Computed values

According to r2SCAN, orthorhombic La2IrAuZn4 in Amm2, orthorhombic has a reflectance (λ = 450 nm) of 53 %, a reflectance (λ = 550 nm) of 54 %, a reflectance (λ = 633 nm) of 57 % and a reflectance (λ = 650 nm) of 57 %.
At the r2SCAN level, cubic Nb2MoMn in Fm-3m, cubic shows a reflectance (λ = 450 nm) of 60 %, a reflectance (λ = 550 nm) of 59 %, a reflectance (λ = 633 nm) of 56 % and a reflectance (λ = 650 nm) of 55 %.
According to r2SCAN, tetragonal Rh2AuZn3 in P4/mmm, tetragonal has a reflectance (λ = 450 nm) of 53 %, a reflectance (λ = 550 nm) of 58 %, a reflectance (λ = 633 nm) of 61 % and a reflectance (λ = 650 nm) of 61 %.
According to r2SCAN, monoclinic Y4SiAsSe2 in P2/m, monoclinic has a reflectance (λ = 450 nm) of 30 %, a reflectance (λ = 550 nm) of 31 %, a reflectance (λ = 633 nm) of 32 % and a reflectance (λ = 650 nm) of 33 %.
At the r2SCAN level, tetragonal Nb4GeB in P4/mcc, tetragonal shows a reflectance (λ = 450 nm) of 53 %, a reflectance (λ = 550 nm) of 56 %, a reflectance (λ = 633 nm) of 59 % and a reflectance (λ = 650 nm) of 59 %.
According to r2SCAN, hexagonal Y2Ni3Ga6 in P-62m, hexagonal has a reflectance (λ = 450 nm) of 48 %, a reflectance (λ = 550 nm) of 44 %, a reflectance (λ = 633 nm) of 55 % and a reflectance (λ = 650 nm) of 56 %.
At the r2SCAN level, tetragonal LaScIn2 in P4/mmm, tetragonal shows a reflectance (λ = 450 nm) of 56 %, a reflectance (λ = 550 nm) of 61 %, a reflectance (λ = 633 nm) of 59 % and a reflectance (λ = 650 nm) of 58 %.
According to r2SCAN, orthorhombic Zr6Zn5Sn in Immm, orthorhombic has a reflectance (λ = 450 nm) of 49 %, a reflectance (λ = 550 nm) of 48 %, a reflectance (λ = 633 nm) of 51 % and a reflectance (λ = 650 nm) of 52 %.
At the r2SCAN level, monoclinic Ti2Mo2C3 in C2/m, monoclinic shows a reflectance (λ = 450 nm) of 47 %, a reflectance (λ = 550 nm) of 54 %, a reflectance (λ = 633 nm) of 56 % and a reflectance (λ = 650 nm) of 57 %.
At the r2SCAN level, tetragonal Cu4Au in I4/m, tetragonal shows a reflectance (λ = 450 nm) of 54 %, a reflectance (λ = 550 nm) of 65 %, a reflectance (λ = 633 nm) of 69 % and a reflectance (λ = 650 nm) of 71 %.
According to r2SCAN, monoclinic Ba2AgZn3 in Cm, monoclinic has a reflectance (λ = 450 nm) of 60 %, a reflectance (λ = 550 nm) of 58 %, a reflectance (λ = 633 nm) of 56 % and a reflectance (λ = 650 nm) of 56 %.
At the r2SCAN level, monoclinic In7Ga3Sn2 in P2/m, monoclinic shows a reflectance (λ = 450 nm) of 80 %, a reflectance (λ = 550 nm) of 79 %, a reflectance (λ = 633 nm) of 79 % and a reflectance (λ = 650 nm) of 79 %.
At the r2SCAN level, tetragonal LaNiPdGe2 in I-4m2, tetragonal shows a reflectance (λ = 450 nm) of 42 %, a reflectance (λ = 550 nm) of 44 %, a reflectance (λ = 633 nm) of 40 % and a reflectance (λ = 650 nm) of 39 %.
At the r2SCAN level, tetragonal Hf4GaSi in P4/mcc, tetragonal shows a reflectance (λ = 450 nm) of 45 %, a reflectance (λ = 550 nm) of 44 %, a reflectance (λ = 633 nm) of 46 % and a reflectance (λ = 650 nm) of 48 %.
At the r2SCAN level, hexagonal Sc3Ru3SiP2 in P-62m, hexagonal shows a reflectance (λ = 450 nm) of 47 %, a reflectance (λ = 550 nm) of 46 %, a reflectance (λ = 633 nm) of 51 % and a reflectance (λ = 650 nm) of 51 %.
According to r2SCAN, SrLaPt2As2 in P-3m1 has a reflectance (λ = 450 nm) of 31 %, a reflectance (λ = 550 nm) of 36 %, a reflectance (λ = 633 nm) of 43 % and a reflectance (λ = 650 nm) of 44 %.
According to r2SCAN, hexagonal La2Ga3Si in P-6m2, hexagonal has a reflectance (λ = 450 nm) of 48 %, a reflectance (λ = 550 nm) of 49 %, a reflectance (λ = 633 nm) of 51 % and a reflectance (λ = 650 nm) of 51 %.
According to r2SCAN+rVV10, orthorhombic CaBi3 in Cmcm, orthorhombic has a reflectance (λ = 450 nm) of 61 %, a reflectance (λ = 550 nm) of 74 %, a reflectance (λ = 633 nm) of 77 % and a reflectance (λ = 650 nm) of 78 %.
At the r2SCAN level, cubic MnIrCuGa in F-43m, cubic shows a reflectance (λ = 450 nm) of 52 %, a reflectance (λ = 550 nm) of 50 %, a reflectance (λ = 633 nm) of 53 % and a reflectance (λ = 650 nm) of 54 %.
According to r2SCAN, hexagonal Mg14CuAl in P-6m2, hexagonal has a reflectance (λ = 450 nm) of 89 %, a reflectance (λ = 550 nm) of 89 %, a reflectance (λ = 633 nm) of 89 % and a reflectance (λ = 650 nm) of 89 %.
According to r2SCAN, tetragonal Sr9CaSi6 in I4/m, tetragonal has a reflectance (λ = 450 nm) of 48 %, a reflectance (λ = 550 nm) of 47 %, a reflectance (λ = 633 nm) of 42 % and a reflectance (λ = 650 nm) of 40 %.
At the r2SCAN level, tetragonal BaMg9Au2 in I41/amd, tetragonal shows a reflectance (λ = 450 nm) of 70 %, a reflectance (λ = 550 nm) of 69 %, a reflectance (λ = 633 nm) of 72 % and a reflectance (λ = 650 nm) of 73 %.
At the r2SCAN level, orthorhombic CuAuAl in Ama2, orthorhombic shows a reflectance (λ = 450 nm) of 53 %, a reflectance (λ = 550 nm) of 55 %, a reflectance (λ = 633 nm) of 65 % and a reflectance (λ = 650 nm) of 65 %.
According to r2SCAN, orthorhombic Ta2FeB2 in Immm, orthorhombic has a reflectance (λ = 450 nm) of 44 %, a reflectance (λ = 550 nm) of 49 %, a reflectance (λ = 633 nm) of 50 % and a reflectance (λ = 650 nm) of 50 %.